First-principles data

At the r²SCAN+rVV10 level, Ce:ZrO2 (monoclinic P21/c, 12.5% cation substitution, adjacent cation planes ⊥ polar-phase a axis filled in sequence) (σ = 0, Zr28Ce4O64 supercell) shows a mean Ce charge state from Bader partitioning, positive for electron loss of 2.41 e.